Ga3AlP2As2 (Pmm2), at 1.5 GPa
functional: r²SCAN
d_max from Ga to its first coordination shell: 2.424 angstrom
relative volume variation: -1.772 %

TiGaSi (Cmcm), under 12 GPa pressure
functional: r²SCAN
d_max from Ga to its first coordination shell: 3.030 angstrom
relative volume variation: -7.837 %

wolframite-type GaTaO4 (P2/c), +0.5% uniaxial strain along [100]
functional: r²SCAN
d_max from Ga to its first coordination shell: 2.044 angstrom
average lateral strain: -0.179 %

InGaSSe (Cm), biaxial ε∥ = -0.75%, (001) plane
functional: r2SCAN+D3(BJ)
d_max from Ga to its first coordination shell: 2.611 angstrom
strain along the (001) plane normal: 1.882 %

CdInGaSe₂Te₂ (C2), under 4 GPa pressure
functional: r²SCAN
d_max from Ga to its first coordination shell: 2.585 angstrom
relative volume variation: -9.675 %

Ga3AlSb4 (Amm2)
functional: HSE06
d_max from Ga to its first coordination shell: 2.663 angstrom

GaBr2I (P-1), at 2 GPa
functional: HSE06+D3
d_max from Ga to its first coordination shell: 2.281 angstrom
relative volume variation: -18.24 %